[rVV10] black P: lowest zone-center optical phonon frequency (negative if imaginary) = 130.1 cm⁻¹
[r²SCAN] Hg4SSe2Te (Pmm2, no. 25): heat of formation = -0.22 eV per atom
[GGA-PBEsol] KSnGaF6 (P312, no. 149): atomic volume = 15.8 Å³ per atom
[MS-PBEl] MoRu3 (P63/mmc, no. 194): DOS near EF (about ±0.2 eV) = 0.932 states/eV per atom
[GW (G₀W₀@HSE06)] Ca2HgZnTe4 (R3m, no. 160): theoretical minimum vertical band gap = 1.659 eV
[HSE] CaAuAl6 (P4/mmm, no. 123): atomic volume = 19.8 Å³ per atom
[r²SCAN] ordered Si0.5Ge0.25Sn0.25 (R3m, no. 160), +1.6% biaxial strain parallel to (0001): energy relative to the unstrained structure = 6.027 meV per atom, mean in-plane normal stress in the tension-positive convention = 2.532 GPa
[PET-OMat-S (machine-learned potential)] Pb2CdSnTe4 (R-3m, no. 166): heat of formation = -0.35 eV per atom